DFT results

## an extra O atom in amorphous Ir45Ta55, in one cell, at the highest saddle of the easiest endless path, with nearby atoms Ta 2.01, Ta 2.04, Ta 2.12, Ir 2.21 Å away, without zero-point energy
RPBE on rescaled r2SCAN geometries results
remark: not checked against measurements; a site's energy may be too low, if the glass itself settled; for H in metallic glasses such barriers are mostly above the measured ones; a learned potential made the glass
diffusivity activation energy (E_a): 2.11 eV

## added fluorine atom in amorphous MoN, mean over cells, without zero-point energy
r2SCAN results
remark: not checked against measurements; a most stable site has a host atom moved to another place, and a lower one may have been missed; for H in metallic glasses such barriers are mostly above the measured ones; a learned potential made the glass
diffusivity activation energy (E_a): 2.63 eV

## an extra Cl atom in amorphous Ti37Al27C36, in one cell, at the highest saddle of the easiest endless path, with nearby atoms Al 2.35, Al 2.44, Ti 2.46, Ti 2.47, Ti 2.86 Å away, without zero-point energy
PBEsol on rescaled r2SCAN geometries results
remark: not checked against measurements; a site's energy may be too low, if the glass itself settled; a most stable site has a host atom moved to another place, and a lower one may have been missed; for H in metallic glasses such barriers are mostly above the measured ones; a learned potential made the glass
diffusivity activation energy (E_a): 2.05 eV

## added fluorine atom in amorphous Ti35Al15N50, in one cell, at the highest saddle of the easiest endless path, with nearby atoms Ti 2.00, Al 2.27, N 2.28 Å away, without zero-point energy
r2SCAN results
remark: not checked against measurements; a most stable site has a host atom moved to another place, and a lower one may have been missed; for H in metallic glasses such barriers are mostly above the measured ones; a learned potential made the glass
diffusivity activation energy (E_a): 2.46 eV